Computed values

HSE06 with spin-orbit coupling gives CuCdGaS3 in C2221 a difference between the direct and fundamental band gaps (HSE06+SOC) of 0.00 eV and a HSE06 band gap reduction due to spin-orbit coupling of 0.01 eV.
HSE06 predicts that Ga<sub>2</sub>GeO<sub>5</sub> in P-1, no. 2 has a computed minimum direct energy gap of 4.76 eV.
r²SCAN+DMFT at 600 K with a fixed double counting, paramagnetic predicts that WMo<sub>3</sub> in Fm-3m, no. 225 has a computed paramagnetic-phase band gap from dynamical mean-field theory of 0.0 eV, an effective mass enhancement from dynamical mean-field theory of 1.07, a DMFT instantaneous local magnetic moment of 1.728 μB and a DMFT local moment m<sub>loc</sub> on long timescales of 0.07 μB.
r²SCAN+U predicts that GeV2O6 in P42/mnm has a net magnetic moment μ of 0.0 μ_B/atom.